DFT results

| compound | space group | system | functional | result |
|---|---|---|---|---|
| Sn2S3Se | Imm2 | (110) surface, 15.7 Å film | PBE+D3(BJ) | VBM depth below vacuum 5.83 eV |
| NaPSe$_{2}$ | #12 | neutral P-on-Se antisite (4-fold site), 32 atoms per supercell | DFT-PBE | calculated largest energy gap near the Fermi level 0.304 eV; calculated HOMO-LUMO gap 0.304 eV |
| BaCuO2 | Cmcm | N substituting for O (6-fold site), 12.5% N | DFT-r2SCAN | a-axis length 4.002 Å; lattice constant b 16.55 Å; c-axis lattice parameter 4.017 Å; average distance from the dopant site to its nearest neighbor 1.842 Å; change in average atomic volume 0.900 % |
| Ru-Rh compound RuRh | #12 | (001) surface, 8.2-Å-thick slab | DFT-PBEsol | near-Fermi-level density of states (DOS, window half-width ≈ 0.2 eV) 1.391 states/eV per atom |